{"compound": "amorphous SiO₂ surface model (OH coverage = 4.1 nm⁻²)", "system": "band of the rock of CH3 bonded to C (mixed with the N-C stretch of CH2 bonded to C and N; C-C stretch of CH3 bonded to C; the 2nd highest in wavenumber of 3 such; one mode per cell) at the reacting site before the step O-H* + O-Hf(NEtMe)3* → (O)2Hf(NEtMe)2* + HNEtMe (earlier: Hf(NEtMe)4 binds at O-H and loses NEtMe as HNEtMe), in-plane cell area of 1.5 nm²", "method": "r2SCAN+rVV10", "remark": "one small patch, and a learned potential made the glass", "share of the named motion in the band [%]": 20}
{"compound": "Ir(111), with a quarter layer of O in fcc hollows (2×2)", "system": "band of the bend of CH bonded to two C and Ru (mixed with the C-C stretch of CH bonded to two C and Ru; C-C stretch of CH2 bonded to two C; the highest in wavenumber of 6 such; one mode per cell) at the reacting site after the step Ru(EtCp)2 → C14H17Ru* + H* (Ru(EtCp)2 dissociates at a C-H bond of an ethyl's CH3), in-plane cell area of 1.0 nm²", "method": "r2SCAN+rVV10", "remark": "the product may have lower forms", "share of the named motion in the band [%]": 41}
{"compound": "O/Ru(0001) at θ = 1/4 ML, hcp hollow sites, (2×2)", "system": "band of the rock of CH3 bonded to C (mixed with the twist of CH2 bonded to C and Zn; the 3rd highest in wavenumber of 4 such; 3 modes per cell) at the reacting site after the step ZnEt2 → ZnEt* + Et*, in-plane cell area of 1.0 nm²", "method": "r2SCAN+rVV10", "remark": "the product may have lower forms", "share of the named motion in the band [%]": 57}
{"compound": "pristine W(110)", "system": "band of the bend of CH bonded to two C and W (mixed with the C-N stretch of NH bonded to C and two W; the 2nd highest in wavenumber of 7 such; 2 modes per cell) at the reacting site after the step aniline → NHPh* + H* (aniline dissociates at a bond to H), in-plane cell area of 1.1 nm²", "method": "r2SCAN+rVV10", "remark": "the product may have lower forms", "share of the named motion in the band [%]": 42}
{"compound": "amorphous InGaZnO4 with 6.9 OH per nm²", "system": "band of the bend of OH bonded to Ga (mixed with the bend of OH bonded to two Zn; one mode per cell) at the reacting site before the step O-SiH2(NEt2)* + H2O → O-SiH2(OH)* + HNEt2 (earlier: SiH2(NEt2)2 binds at O-H and loses NEt2 as HNEt2), 1.2 nm² cell", "method": "r2SCAN+rVV10", "remark": "one small patch, and a learned potential made the glass", "share of the named motion in the band [%]": 74}